Li4RhH4 [I4/m]
functional: r2SCAN
4d orbital population per Rh atom (occupied states): 8.7
occupied Rh 4d band centre relative to E_F: -3.14 eV
1s orbital population per H atom (occupied states): 1.4
occupied H 1s band centre relative to E_F: -6.00 eV

Sr8As5Br [I-4, no. 82]
functional: r2SCAN+rVV10
average Bader volume of Sr: 20.7 Å^3
average Bader volume of As: 43.7 Å^3
average Bader volume of Br: 38.1 Å^3